Simulation summary

At the rev-vdW-DF2 level, C₂H₄* + O* -> CH₂CH* + OH* on Ru (10-15) shows a breaking C-H bond distance at the TS of 1.52 angstrom, a H–O distance in the transition state, forming bond of 1.29 angstrom, a ν_imag of the transition state (magnitude, slab frozen) of 1619 cm-1, a net charge on the adsorbate at the saddle point (Bader partitioning) of -0.92 e and a zero-point energy contribution to the forward activation barrier of -0.14 eV.